{"compound": "I3RhTe6", "space_group": "R-3c, No. 167", "method": "r²SCAN+D4", "electron density-of-states effective mass [m_0]": 0.76, "minimum CB to CB+1 separation ΔE_min around the CBM [eV]": 0.31, "effective electron mass mn* in the direction of lowest mass [m_0]": 0.20, "heaviest principal electron mass [m_0]": 0.53, "CB to CB+1 separation ΔE at the CBM k-point [eV]": 0.51, "hole density-of-states effective mass [m_0]": 2.76}
{"compound": "RaSrSb", "space_group": "I4/mmm", "method": "r²SCAN+rVV10", "D_calc [g/cm3]": 5.71, "energy relative to competing phases [meV/atom]": 4, "cohesive energy (E_coh) [eV per atom]": 3.18, "density of states at the Fermi level [per eV per atom]": 0.27}